Simulation summary

| Formula | Case | Method | Remark | Result |
|---|---|---|---|---|
| the reaction Ir(cod)* + O* → Ir* + cyclo[CH(O)CH2CH2CHCHCH2CH2CH]* on Ir(100) | cod: 1,5-cyclooctadiene | harmonic transition-state theory on optB88-vdW//rev-vdW-DF2 | the same calculation in rev-vdW-DF2 missed its lab check on barriers; only an estimate, as no saddle converged | 200 °C forward rate constant per site at unit coverages, log10(k/s⁻¹) -13.9; 300 °C forward rate constant per site at unit coverages, log10(k/s⁻¹) -9.3; 400 °C forward rate constant per site at unit coverages, log10(k/s⁻¹) -6.2; log10 of the site-normalized backward rate constant in s⁻¹ at unit coverages, 300 °C 1.3 |
| oxygen in-diffusion at Ru(10-11) | O coverage 10.6 nm⁻² (7 per cell), least strongly bound atom, lowest-energy subsurface site at depth ≤ 2.15 Å → lowest-energy site at depth 2.15–4.3 Å, others stay on the surface | RPBE + harmonic transition-state theory on rescaled rev-vdW-DF2 geometries and vibrations | not checked against measurements; a host atom moved far off its site | log₁₀ k (T = 200 °C, k in s⁻¹) -8.1; log₁₀ k (T = 300 °C, k in s⁻¹) -4.4; log₁₀ k (T = 400 °C, k in s⁻¹) -1.9 |
| amorphous In-Zn mixed oxide with a molar In-to-Zn ratio of 5:1 | In atom (bonded to 6 O; 3.13 Å from the defect) at interstitial H (charge -1; as H on metal; nearest metals In at 1.8 Å, In at 2.3 Å, In at 2.5 Å, In at 3.1 Å and In at 3.1 Å) | LAK on r2SCAN geometries | such values missed their lab check, which had only other elements; a learned potential made the glass; usually not the lowest form at this charge; includes a lasting rearrangement of the glass | ¹¹⁵In quadrupolar coupling constant C_Q -213 MHz |
| clean (001)-oriented monoclinic HfO<sub>2</sub> surface | B atom (in BH4; bonded to 4 H, and to Hf of the surface) of reacted B2H6 (split into BH2 (on Hf and O) and BH4 (on Hf)), adsorbed at an areal density of 0.95/nm² | PBEsol ΔSCF on r2SCAN+rVV10 geometries | its lab check passed, but had no case like this; the surface is metastable, as it has a lower form; other products may be lower | B 1s binding energy (referenced to the vacuum level of the adsorbate-free surface, calibrated to one measured line) 194.43 eV |